Calculated properties

Ir(111), with a quarter layer of O in fcc hollows (2×2), surface Ir atom (bonded to H and 9 Ir; 1.2 Å below the adsorbate-free surface's top heavy atom) beside reacted SiH3(NEt2) (split into C4H11NSi (on Ir and O), OH (with O from the slab, with no bond to the surface) and H (on Ir)), coverage 0.98 per nm²
functional: r²SCAN+rVV10
remark: other products may be lower
d_Ir-H: 1.58 Å
smallest bond length d(Ir–Ir): 2.69 Å
largest bonded Ir–Ir distance: 2.75 Å